DFT results

compound & space group & functional & result \\
\hline
Ba4GdPt3O12 & C2/m & r²SCAN & ρ × λ (worst axis) 174 ×10⁻¹⁶ Ω m²; spin polarization P of the electric current 94 % \\
LiCr2TaO6 & R3, #146 & r2SCAN+U & m*_DOS (electrons) 6.1 m₀; effective conduction band density of states (300 K) 3.8e+20 cm⁻³; energy difference from the first conduction band to the next with the same spin 0.14 eV; effective mass (holes) 18 m₀; mdh* 25 m₀; effective density of states in the valence band at 300 K 3.1e+21 cm⁻³ \\